First-principles data

[DFT-LDA] benitoite-type BaSi4O9, Ir_Si defect (4-fold site), 1 in 8 (remark: doubtful: it includes the strain energy of another functional's geometry): substitutional energy = 9.14 eV